Calculated properties

- TaW₂SnSe₈ [Pmm2, #25]: PBE+D3(BJ) volume 22 Å³ per atom
- HfSnGe₂O₈ [I4̄, #82], -1.6% axial strain in the [001] direction: SevenNet-l3i5 (machine-learned potential) volume 11 Å³ per atom